Relaxed structures from a DFT study of In on Si's site at the Frank partial of vacancy type in Si (Fd-3m)

They can include metastable forms and reference structures, such as a clean host or a free molecule. Learned potentials proposed many of the starting structures, and made any amorphous part.

The defect in the dipole's cell (InSi615, charge -1), relaxed in r2SCAN:
616
Lattice="21.269 -20.057 -2.2998 19.0102 20.057 1.6686 0 0 15.3992" pbc="T T T"
Si 31.858 -7.047 -0.561
Si 34.042 -6.056 -0.582
Si 34.053 -3.667 -0.607
Si 29.578 -3.192 -0.584
Si 36.285 -2.788 -0.62
Si 22.998 -13.384 -0.362
Si 23.028 -11.033 -0.366
Si 29.715 -10.592 -0.448
Si 25.254 -10.163 -0.395
Si 25.285 -7.807 -0.394
Si 20.738 -7.294 -0.357
Si 27.471 -6.81 -0.433
Si 20.732 -4.987 -0.351
Si 27.502 -4.446 -0.408
Si 22.934 -4.209 -0.362
Si 18.592 -1.135 -0.364
Si 18.442 -17.277 -0.337
Si 20.714 -16.523 -0.346
Si 20.744 -14.173 -0.341
Si 16.183 -13.325 -0.303
Si 16.199 -10.961 -0.294
Si 18.481 -10.341 -0.329
Si 18.498 -8.021 -0.336
Si 14.019 -6.88 -0.293
Si 14.036 -4.547 -0.328
Si 16.341 -4.169 -0.343
Si 22.771 -1.928 -0.295
Si 11.76 -9.711 -0.193
Si 11.73 -7.324 -0.162
Si 24.884 -1.105 -0.229
Si 7.359 -6.051 -0.084
Si 24.861 1.163 -0.135
Si 7.393 -3.633 -0.044
Si 9.663 -2.885 -0.048
Si 2.825 -0.38 0.041
Si 27.146 1.393 0.016
Si 7.316 0.441 0.129
Si 9.55 -0.346 0.241
Si 30.724 0.335 1.1
Si 32.971 -0.425 1.198
Si 30.74 -3.908 1.334
Si 32.914 -2.866 1.308
Si 13.176 -1.367 1.277
Si 39.723 -0.379 1.311
Si 37.483 0.395 1.293
Si 30.726 -6.329 1.378
Si 15.452 -1.137 1.434
Si 30.608 2.904 1.361
Si 32.883 3.646 1.366
Si 32.918 6.07 1.407
Si 26.372 -13.254 1.537
Si 26.399 -10.878 1.525
Si 28.579 -9.879 1.486
Si 28.615 -7.492 1.48
Si 24.124 -7.134 1.538
Si 26.309 -3.855 1.53
Si 15.428 1.128 1.53
Si 28.548 7.379 1.503
Si 28.518 9.758 1.526
Si 21.865 -17.286 1.577
Si 24.122 -16.487 1.569
Si 17.318 -14.126 1.614
Si 24.144 -14.124 1.56
Si 19.596 -13.423 1.588
Si 19.624 -11.084 1.591
Si 21.878 -10.314 1.564
Si 15.108 -10.097 1.639
Si 21.898 -7.981 1.564
Si 15.106 -7.753 1.626
Si 17.396 -7.242 1.592
Si 17.418 -4.944 1.582
Si 24.122 -4.805 1.556
Si 19.636 -4.225 1.576
Si 12.965 -3.655 1.594
Si 19.612 -1.919 1.565
Si 21.756 -1.148 1.625
Si 17.535 1.949 1.605
Si 26.247 4.569 1.648
Si 26.264 6.905 1.614
Si 21.801 10.358 1.648
Si 24.083 10.979 1.614
Si 24.096 13.341 1.623
Si 12.835 -10.65 1.712
Si 26.083 -1.561 1.706
Si 21.706 1.153 1.675
Si 17.357 4.228 1.679
Si 23.945 4.186 1.661
Si 12.774 4.423 1.739
Si 19.556 5.006 1.669
Si 19.547 7.313 1.675
Si 14.993 7.807 1.714
Si 21.786 8.039 1.654
Si 15.024 10.167 1.715
Si 17.252 11.043 1.685
Si 17.281 13.396 1.681
Si 19.537 14.187 1.661
Si 19.567 16.538 1.667
Si 21.84 17.292 1.659
Si 8.412 -6.992 1.827
Si 10.658 -6.368 1.787
Si 10.662 -3.95 1.835
Si 23.851 1.913 1.773
Si 12.802 6.801 1.753
Si 10.565 10.605 1.765
Si 3.98 -3.552 1.909
Si 6.249 -2.799 1.898
Si 3.997 2.803 1.943
Si 10.693 3.149 1.932
Si 6.232 3.663 1.934
Si 6.242 6.058 1.909
Si 8.42 7.061 1.877
Si 6.199 -0.386 2.028
Si 27.706 0.138 1.998
Si 3.963 0.409 1.979
Si 10.568 0.683 2.222
Si 29.725 -0.667 2.973
Si 12.605 -0.118 3.145
Si 34.088 0.4 3.15
Si 34.049 -3.65 3.237
Si 29.591 -3.138 3.242
Si 36.285 -2.788 3.228
Si 36.327 -0.393 3.196
Si 31.866 -7.058 3.298
Si 34.041 -6.047 3.263
Si 34.029 2.816 3.277
Si 36.3 3.566 3.264
Si 29.62 3.968 3.336
Si 29.717 -10.594 3.404
Si 27.48 -6.789 3.415
Si 27.508 -4.411 3.431
Si 16.45 -1.901 3.378
Si 29.621 6.392 3.388
Si 31.866 7.017 3.35
Si 18.439 -17.278 3.515
Si 20.713 -16.524 3.504
Si 20.742 -14.173 3.509
Si 22.998 -13.382 3.488
Si 16.183 -13.326 3.548
Si 23.029 -11.03 3.484
Si 18.479 -10.342 3.521
Si 25.257 -10.155 3.455
Si 18.496 -8.024 3.514
Si 25.29 -7.796 3.455
Si 20.734 -7.297 3.493
Si 20.726 -4.991 3.499
Si 14.034 -4.549 3.52
Si 16.339 -4.171 3.505
Si 22.925 -4.214 3.489
Si 18.591 -1.136 3.478
Si 18.542 1.164 3.531
Si 14.222 1.583 3.451
Si 25.175 7.772 3.543
Si 25.172 10.117 3.532
Si 27.443 10.68 3.465
Si 16.198 -10.963 3.556
Si 14.017 -6.883 3.556
Si 22.756 -1.933 3.556
Si 24.866 -1.115 3.623
Si 20.683 1.936 3.588
Si 27.315 3.671 3.574
Si 13.973 3.868 3.639
Si 20.649 4.242 3.59
Si 16.162 4.82 3.615
Si 22.866 4.961 3.583
Si 16.16 7.147 3.631
Si 22.886 7.259 3.575
Si 18.386 7.995 3.605
Si 18.404 10.328 3.605
Si 13.885 10.883 3.647
Si 20.658 11.098 3.578
Si 13.912 13.257 3.637
Si 20.684 13.437 3.581
Si 16.138 14.137 3.611
Si 22.961 14.141 3.556
Si 16.16 16.501 3.603
Si 18.419 17.3 3.596
Si 11.759 -9.718 3.655
Si 11.728 -7.329 3.686
Si 24.838 1.151 3.723
Si 11.667 7.496 3.69
Si 11.703 9.886 3.684
Si 7.358 -6.046 3.765
Si 7.393 -3.63 3.806
Si 9.663 -2.884 3.801
Si 9.561 6.327 3.8
Si 2.83 -0.38 3.895
Si 0.585 0.393 3.874
Si 27.116 1.378 3.871
Si 7.368 2.878 3.862
Si 9.549 3.896 3.851
Si 7.317 0.441 3.978
Si 9.552 -0.346 4.09
Si 30.743 0.363 4.931
Si 13.18 -1.368 5.127
Si 32.977 -0.424 5.054
Si 37.459 0.393 5.136
Si 30.724 -6.317 5.22
Si 30.734 -3.885 5.172
Si 32.916 -2.864 5.161
Si 39.708 -0.379 5.156
Si 30.616 2.904 5.224
Si 32.887 3.649 5.222
Si 28.579 -9.874 5.334
Si 28.616 -7.484 5.328
Si 15.457 -1.137 5.284
Si 32.919 6.07 5.26
Si 28.552 7.349 5.338
Si 21.864 -17.286 5.426
Si 24.122 -16.487 5.418
Si 24.144 -14.123 5.409
Si 19.595 -13.424 5.438
Si 26.372 -13.252 5.386
Si 19.623 -11.085 5.44
Si 26.399 -10.875 5.374
Si 21.877 -10.314 5.413
Si 21.896 -7.982 5.413
Si 17.394 -7.244 5.441
Si 24.123 -7.134 5.387
Si 17.414 -4.946 5.432
Si 24.12 -4.807 5.403
Si 19.631 -4.227 5.426
Si 26.309 -3.856 5.379
Si 12.966 -3.655 5.444
Si 19.598 -1.921 5.413
Si 15.431 1.128 5.381
Si 28.521 9.739 5.367
Si 17.317 -14.127 5.465
Si 15.106 -10.099 5.489
Si 15.105 -7.754 5.476
Si 21.738 -1.149 5.471
Si 21.688 1.152 5.524
Si 17.539 1.948 5.455
Si 17.357 4.226 5.529
Si 23.943 4.187 5.508
Si 26.248 4.566 5.495
Si 19.556 5.004 5.519
Si 26.263 6.901 5.461
Si 19.547 7.311 5.525
Si 21.786 8.038 5.504
Si 21.801 10.357 5.498
Si 17.253 11.042 5.535
Si 24.082 10.98 5.464
Si 24.096 13.342 5.473
Si 17.283 13.395 5.532
Si 19.538 14.187 5.511
Si 19.568 16.537 5.518
Si 21.841 17.292 5.51
Si 12.833 -10.651 5.563
Si 10.658 -6.368 5.636
Si 26.061 -1.569 5.558
Si 23.828 1.917 5.62
Si 12.775 4.422 5.588
Si 12.803 6.799 5.601
Si 14.994 7.805 5.564
Si 15.026 10.164 5.565
Si 10.57 10.598 5.62
Si 8.412 -6.992 5.67
Si 10.662 -3.949 5.684
Si 6.25 -2.8 5.748
Si 8.421 7.059 5.728
Si 3.981 -3.552 5.759
Si 3.97 0.409 5.829
Si 3.998 2.803 5.793
Si 10.694 3.148 5.782
Si 6.233 3.663 5.785
Si 6.243 6.057 5.759
Si 6.204 -0.387 5.878
Si 27.679 0.135 5.854
Si 10.568 0.682 6.072
Si 29.718 -0.659 6.779
Si 12.606 -0.119 6.995
Si 34.079 0.397 7.017
Si 31.868 -7.06 7.136
Si 34.042 -6.047 7.111
Si 34.048 -3.65 7.092
Si 29.592 -3.133 7.088
Si 36.284 -2.788 7.08
Si 36.321 -0.393 7.051
Si 34.027 2.814 7.134
Si 36.298 3.564 7.116
Si 16.452 -1.9 7.23
Si 29.619 3.967 7.197
Si 29.619 6.391 7.239
Si 31.864 7.015 7.202
Si 22.999 -13.381 7.337
Si 23.03 -11.029 7.333
Si 29.717 -10.594 7.25
Si 25.258 -10.154 7.304
Si 25.291 -7.794 7.304
Si 20.733 -7.299 7.342
Si 27.481 -6.787 7.265
Si 20.723 -4.992 7.347
Si 27.508 -4.408 7.279
Si 22.922 -4.215 7.336
Si 18.594 -1.136 7.333
Si 14.222 1.583 7.301
Si 27.443 10.68 7.304
Si 18.439 -17.277 7.367
Si 20.712 -16.523 7.354
Si 20.744 -14.172 7.358
Si 16.18 -13.327 7.399
Si 16.197 -10.963 7.406
Si 18.479 -10.343 7.37
Si 18.494 -8.024 7.363
Si 14.019 -6.88 7.406
Si 14.035 -4.547 7.371
Si 16.34 -4.169 7.356
Si 22.731 -1.937 7.402
Si 18.543 1.164 7.386
Si 20.685 1.935 7.447
Si 27.313 3.672 7.422
Si 20.65 4.241 7.44
Si 22.868 4.959 7.435
Si 22.887 7.258 7.425
Si 25.175 7.771 7.391
Si 25.172 10.116 7.379
Si 20.658 11.098 7.428
Si 20.685 13.437 7.431
Si 22.961 14.141 7.406
Si 18.418 17.301 7.445
Si 11.759 -9.712 7.504
Si 11.729 -7.325 7.535
Si 24.832 -1.113 7.465
Si 13.973 3.868 7.489
Si 16.162 4.818 7.465
Si 16.16 7.145 7.481
Si 11.67 7.49 7.54
Si 18.386 7.994 7.455
Si 11.708 9.877 7.534
Si 18.404 10.327 7.455
Si 13.885 10.886 7.495
Si 13.912 13.264 7.484
Si 16.139 14.138 7.46
Si 16.159 16.502 7.453
Si 7.359 -6.05 7.614
Si 24.813 1.153 7.566
Si 7.394 -3.633 7.655
Si 9.664 -2.885 7.651
Si 2.83 -0.381 7.739
Si 0.586 0.393 7.715
Si 27.087 1.381 7.71
Si 7.369 2.877 7.713
Si 9.55 3.894 7.701
Si 9.562 6.324 7.651
Si 7.318 0.441 7.83
Si 9.552 -0.347 7.941
Si 30.704 0.338 8.765
Si 32.953 -0.428 8.92
Si 30.737 -3.909 9.011
Si 32.911 -2.87 9.016
Si 13.179 -1.367 8.978
Si 39.719 -0.378 8.998
Si 37.478 0.395 8.977
Si 30.73 -6.332 9.059
Si 15.456 -1.137 9.135
Si 30.607 2.899 9.087
Si 32.88 3.644 9.077
Si 32.916 6.067 9.113
Si 26.371 -13.253 9.235
Si 26.399 -10.877 9.223
Si 28.579 -9.878 9.181
Si 28.617 -7.49 9.174
Si 24.121 -7.135 9.236
Si 26.302 -3.854 9.225
Si 15.429 1.128 9.231
Si 28.546 7.377 9.176
Si 28.517 9.756 9.209
Si 21.864 -17.286 9.276
Si 24.122 -16.487 9.267
Si 17.319 -14.127 9.315
Si 24.144 -14.124 9.259
Si 19.596 -13.424 9.287
Si 19.624 -11.084 9.289
Si 21.877 -10.314 9.263
Si 15.111 -10.091 9.339
Si 21.896 -7.982 9.262
Si 15.108 -7.748 9.325
Si 17.397 -7.24 9.292
Si 17.418 -4.943 9.282
Si 24.118 -4.808 9.251
Si 19.636 -4.224 9.277
Si 12.966 -3.655 9.294
Si 19.606 -1.919 9.269
Si 21.748 -1.148 9.333
Si 17.537 1.948 9.307
Si 26.25 4.567 9.348
Si 26.264 6.903 9.309
Si 21.802 10.357 9.347
Si 24.083 10.98 9.313
Si 24.096 13.341 9.322
Si 12.838 -10.642 9.411
Si 26.019 -1.571 9.397
Si 21.699 1.153 9.382
Si 17.357 4.227 9.38
Si 23.946 4.184 9.359
Si 12.775 4.422 9.439
Si 19.557 5.005 9.369
Si 19.548 7.312 9.375
Si 14.994 7.806 9.413
Si 21.787 8.038 9.353
Si 15.026 10.165 9.413
Si 17.253 11.043 9.384
Si 17.283 13.395 9.381
Si 19.539 14.187 9.36
Si 19.568 16.537 9.367
Si 21.841 17.292 9.359
Si 8.413 -6.994 9.523
Si 10.658 -6.368 9.486
Si 10.662 -3.95 9.535
Si 23.843 1.913 9.486
Si 12.804 6.798 9.453
Si 10.571 10.596 9.462
Si 3.98 -3.552 9.608
Si 6.25 -2.801 9.598
Si 3.997 2.802 9.643
Si 10.694 3.147 9.632
Si 6.232 3.663 9.634
Si 6.243 6.057 9.608
Si 8.421 7.059 9.576
Si 6.2 -0.388 9.728
Si 27.627 0.127 9.669
Si 3.964 0.409 9.678
Si 10.568 0.682 9.922
Si 29.615 -0.743 10.54
Si 12.605 -0.119 10.845
Si 34.051 -3.661 10.941
Si 29.569 -3.173 10.906
Si 36.283 -2.785 10.927
Si 36.335 -0.389 10.882
Si 34.097 0.389 10.869
Si 31.862 -7.052 10.992
Si 34.041 -6.053 10.958
Si 34.016 2.812 10.994
Si 36.29 3.563 10.967
Si 29.611 4.04 11.033
Si 29.716 -10.593 11.101
Si 27.474 -6.801 11.11
Si 27.499 -4.431 11.121
Si 16.452 -1.9 11.081
Si 29.61 6.434 11.072
Si 31.866 7.029 11.051
Si 18.439 -17.279 11.213
Si 20.712 -16.524 11.203
Si 20.742 -14.174 11.208
Si 22.998 -13.383 11.187
Si 16.198 -13.302 11.247
Si 23.028 -11.031 11.183
Si 18.489 -10.332 11.22
Si 25.256 -10.159 11.153
Si 18.502 -8.015 11.213
Si 25.286 -7.802 11.152
Si 20.739 -7.292 11.193
Si 20.731 -4.986 11.199
Si 14.036 -4.547 11.221
Si 16.341 -4.169 11.207
Si 22.931 -4.211 11.19
Si 18.593 -1.136 11.185
Si 18.542 1.164 11.236
Si 14.221 1.583 11.152
Si 25.177 7.772 11.24
Si 25.173 10.117 11.229
Si 27.444 10.677 11.158
Si 16.21 -10.946 11.255
Si 14.019 -6.88 11.256
Si 22.75 -1.932 11.266
Si 24.857 -1.112 11.339
Si 20.684 1.936 11.296
Si 27.32 3.669 11.269
Si 13.974 3.868 11.34
Si 20.651 4.242 11.29
Si 16.162 4.819 11.315
Si 22.868 4.96 11.283
Si 16.16 7.146 11.331
Si 22.888 7.259 11.274
Si 18.386 7.995 11.305
Si 18.404 10.328 11.305
Si 13.885 10.884 11.343
Si 20.658 11.098 11.278
Si 13.912 13.26 11.332
Si 20.684 13.437 11.281
Si 16.138 14.138 11.309
Si 22.961 14.141 11.256
Si 16.159 16.502 11.304
Si 18.418 17.301 11.293
Si 11.76 -9.712 11.354
Si 11.73 -7.325 11.386
Si 24.855 1.156 11.43
Si 11.668 7.494 11.39
Si 11.704 9.883 11.384
Si 7.359 -6.051 11.465
Si 7.394 -3.633 11.505
Si 9.663 -2.885 11.501
Si 9.561 6.326 11.5
Si 2.825 -0.38 11.591
Si 0.579 0.393 11.568
Si 27.139 1.369 11.573
Si 7.368 2.877 11.562
Si 9.549 3.895 11.55
Si 7.316 0.441 11.678
Si 9.55 -0.347 11.79
In 30.673 0.455 12.609
Si 13.178 -1.368 12.828
Si 33.064 -0.483 12.783
Si 37.461 0.392 12.832
Si 30.717 -6.305 12.913
Si 30.719 -3.87 12.867
Si 32.928 -2.885 12.868
Si 39.708 -0.378 12.853
Si 32.882 3.702 12.927
Si 28.578 -9.875 13.032
Si 28.614 -7.487 13.025
Si 15.456 -1.138 12.985
Si 30.589 3.091 12.954
Si 32.941 6.103 12.961
Si 28.55 7.368 13.039
Si 21.864 -17.286 13.125
Si 24.122 -16.487 13.117
Si 24.144 -14.124 13.109
Si 19.597 -13.422 13.138
Si 26.371 -13.253 13.085
Si 19.626 -11.082 13.14
Si 26.398 -10.877 13.073
Si 21.879 -10.314 13.113
Si 21.899 -7.981 13.113
Si 17.399 -7.239 13.142
Si 24.125 -7.136 13.087
Si 17.42 -4.942 13.132
Si 24.128 -4.808 13.103
Si 19.637 -4.223 13.127
Si 26.32 -3.867 13.083
Si 12.966 -3.655 13.144
Si 19.606 -1.918 13.121
Si 15.429 1.127 13.082
Si 28.519 9.751 13.067
Si 17.321 -14.124 13.163
Si 15.113 -10.089 13.189
Si 15.11 -7.747 13.176
Si 21.746 -1.146 13.184
Si 21.701 1.154 13.229
Si 17.537 1.949 13.157
Si 17.357 4.227 13.23
Si 23.945 4.188 13.209
Si 26.249 4.569 13.188
Si 19.557 5.005 13.219
Si 26.264 6.904 13.159
Si 19.548 7.312 13.225
Si 21.787 8.038 13.203
Si 21.801 10.357 13.198
Si 17.252 11.043 13.234
Si 24.083 10.979 13.163
Si 24.096 13.341 13.173
Si 17.281 13.396 13.232
Si 19.537 14.187 13.21
Si 19.567 16.538 13.216
Si 21.84 17.292 13.209
Si 12.84 -10.638 13.263
Si 10.658 -6.368 13.336
Si 26.094 -1.575 13.251
Si 23.844 1.918 13.328
Si 12.774 4.423 13.289
Si 12.802 6.801 13.302
Si 14.993 7.807 13.263
Si 15.024 10.167 13.263
Si 10.567 10.602 13.315
Si 8.413 -6.994 13.374
Si 10.662 -3.95 13.385
Si 6.25 -2.801 13.447
Si 8.42 7.06 13.426
Si 3.98 -3.552 13.458
Si 3.964 0.409 13.528
Si 3.997 2.803 13.492
Si 10.693 3.148 13.482
Si 6.232 3.663 13.483
Si 6.243 6.058 13.458
Si 6.2 -0.387 13.578
Si 27.733 0.106 13.577
Si 10.567 0.683 13.772
Si 29.63 -0.802 14.681
Si 12.603 -0.119 14.694
Si 34.12 0.394 14.71
Si 36.347 -0.392 14.765
Si 34.026 2.816 14.819
Si 36.297 3.567 14.812
Si 16.451 -1.9 14.931
Si 29.607 4.054 14.916
Si 31.87 7.034 14.902
Si 14.219 1.584 15.001
Si 29.614 6.444 14.961
Si 27.445 10.677 15.011
Si 18.544 1.165 15.085
Si 20.686 1.936 15.144
Si 27.313 3.692 15.122
Si 20.651 4.242 15.141
Si 22.869 4.961 15.134
Si 22.888 7.259 15.126
Si 25.177 7.77 15.091
Si 25.173 10.115 15.08
Si 20.658 11.098 15.128
Si 20.684 13.437 15.13
Si 22.961 14.141 15.106
Si 18.417 17.301 15.144
Si 13.973 3.869 15.189
Si 16.162 4.82 15.164
Si 16.159 7.147 15.18
Si 11.667 7.496 15.24
Si 18.386 7.996 15.154
Si 11.703 9.885 15.235
Si 18.404 10.328 15.154
Si 13.884 10.886 15.194
Si 13.909 13.262 15.184
Si 16.136 14.139 15.159
Si 16.158 16.503 15.152
Si 9.561 6.327 15.35
Si 0.579 0.393 15.418
Si 7.368 2.878 15.412
Si 9.549 3.896 15.4
